Compound & Theory & Remark & Base-10 logarithm of the high-pressure limiting rate constant (in s⁻¹) at 200 °C & Base-10 logarithm of the high-pressure limiting rate constant (in s⁻¹) at 300 °C & Base-10 logarithm of the high-pressure limiting rate constant (in s⁻¹) at 400 °C \\
\hline
the gas-phase reaction Si3H8 → Si(SiH3)2 + H2 & transition-state theory on r2SCAN-D4//PBE0-D3(BJ) & not checked against measurements; the saddle lies below the separated products & -9.0 & -4.4 & -1.3 \\
gas-phase reaction Si(NHMe)(NMe2)3 → SiH(NMe2)3 + HN=CH2 & transition-state theory on CCSD(T)//PBE0-D3(BJ) & not checked against measurements & -24.8 & -18.3 & -13.7 \\
the gas-phase reaction Zn(NEt2)2 → ZnH(NEt2) + EtN=CHMe & transition-state theory on CCSD(T)//PBE0-D3(BJ) & not checked against measurements & -6.2 & -2.7 & -0.2 \\
gas-phase reaction CoHI → Co + HI & transition-state theory on ωB97M(2)//ωB97M-V & not checked against measurements; the saddle lies below the separated products; spin-orbit coupling is treated only roughly & -9.2 & -5.3 & -2.5 \\
gas-phase reaction SiH3(NMe2) → SiH2 + HNMe2 & transition-state theory on r2SCAN-D4//PBE0-D3(BJ) & not checked against measurements; the saddle lies below the separated products & -15.1 & -10.1 & -6.6 \\
gas-phase reaction Sc(tBu)3 → ScH(tBu)2 + Me2C=CH2 & transition-state theory on PBE0-D3(BJ) & not checked against measurements; the saddle lies below the separated products & 5.0 & 6.5 & 7.6 \\
gas-phase reaction SeH(OMe) → Se + MeOH & transition-state theory on ωB97M-V//PBE0-D3(BJ) & not checked against measurements; the products need a change of spin & -6.0 & -2.7 & -0.3 \\
gas-phase reaction Te(NHMe)2 → TeH(NHMe) + HN=CH2 & transition-state theory on PBE0-D3(BJ) & not checked against measurements & -7.7 & -4.0 & -1.4 \\
gas-phase reaction Si(nPr)F3 → SiHF3 + propene & transition-state theory on ωB97M-V//PBE0-D3(BJ) & not checked against measurements & -23.2 & -16.8 & -12.3 \\
the gas-phase reaction GaH2(NEtMe) → GaH + HNEtMe & transition-state theory on CCSD(T)//PBE0-D3(BJ) & not checked against measurements & -13.6 & -8.9 & -5.6 \\
gas-phase reaction In(OtBu) → In(OH) + Me2C=CH2 & transition-state theory on ωB97M-V//PBE0-D3(BJ) & not checked against measurements & -15.0 & -9.9 & -6.3 \\
the gas-phase reaction V(OiPr)4 → VH(OiPr)3 + Me2CO & transition-state theory on ωB97M(2)//PBE0-D3(BJ) & not checked against measurements; the saddle lies below the separated products & -6.8 & -3.2 & -0.6 \\
the gas-phase reaction AlCl2(OEt) → AlHCl2 + MeCHO & transition-state theory on CCSD(T)//PBE0-D3(BJ) & not checked against measurements; the saddle lies below the separated products & -4.1 & -1.1 & 1.1 \\
the gas-phase reaction Se(OiPr)2 → Se(OH)(OiPr) + propene & transition-state theory on PBE0-D3(BJ) & not checked against measurements & -10.7 & -6.3 & -3.3 \\
gas-phase reaction MoHF3 → MoF2 + HF & transition-state theory on r2SCAN-D4//PBE0-D3(BJ) & not checked against measurements; the products need a change of spin & -17.8 & -12.2 & -8.3 \\
gas-phase reaction SiH2(NEt2)2 → SiH3(NEt2) + EtN=CHMe & transition-state theory on CCSD(T)//PBE0-D3(BJ) & not checked against measurements & -20.5 & -14.6 & -10.4 \\